Simulation summary

r2SCAN gives orthorhombic KCuCO$_3$F (Pmc2$_1$) (absolute temperature 300 K) a 50% quantile of the κ$_L$-weighted phonon frequency distribution of 56 1/cm and a 90% quantile of the κ$_L$-weighted phonon frequency distribution of 222 1/cm. r²SCAN+SOC gives free carriers (electrons) in orthorhombic zinc telluride (Cmcm) (remark: The undoped crystal's own electrons and holes change the coefficient by 10 μV/K or more up to 10²¹ per cm³ at 300 K, up to 10²¹ at 600 K and up to 10²¹ at 900 K, and the second set's often at heavier doping and lower temperature too. Those values, of which some even have their sign reversed, hang on the overlap, and on giving electrons and holes the same relaxation time. r2SCAN can close a real gap) a 600 K Seebeck coefficient when doped to 1e+18 carriers per cubic centimeter of 16 μV K⁻¹, a 600 K Seebeck coefficient when doped to 1e+19 carriers per cubic centimeter of 16 μV K⁻¹, a 600 K Seebeck coefficient when doped to 1e+20 carriers per cubic centimeter of 16 μV K⁻¹ and a 600 K Seebeck coefficient when doped to 1e+21 carriers per cubic centimeter of 15 μV K⁻¹. r2SCAN predicts that monoclinic GeIrSe (P2$_1$) has a specific heat at constant volume at 298 K of 0.202 kJ/(kg K). r²SCAN+U gives cubic Ti$_3$Cr$_2$Ca$_3$O$_{12}$ (Ia-3d) (absolute temperature 600 K) a frequency below which phonons contribute 50% of κ$_L$ in 100 nm grains of 69 1/cm and a frequency below which phonons contribute 90% of κ$_L$ in 100 nm grains of 226 1/cm.